Calculated properties

Y$_3$GeTe$_2$ (space group P$\bar{3}$m1), (10$\bar{1}$0)-oriented surface, 11.0 Å slab by PBEsol => computed energy gap 0.00 eV